{"formula": "zinc-blende InP", "sg": "F-43m", "case": "Mn on In's site", "xc": "DFT-HSE06", "shortest Mn–P separation, defect charge 0 [angstrom]": 2.45, "off-centre displacement of the Mn atom at charge 0 [angstrom]": 0.03, "shortest Mn–P separation, defect charge -1 [angstrom]": 2.46, "off-centre displacement of the Mn atom at charge -1 [angstrom]": 0.05}